| compound | symmetry | case | functional | remark | result |
|---|---|---|---|---|---|
| VZr2HfN4 | Pmm2, orthorhombic | non-spin-polarized | DFT-LDA | doubtful: it includes the strain energy of another functional's geometry | energy relative to the ferromagnetic start -44.85 meV per V atom |
| ordered W0.5Mo0.5N | Pmm2, orthorhombic | - | DFT-LDA | doubtful: it includes the strain energy of another functional's geometry | energy of formation -0.65 eV per atom |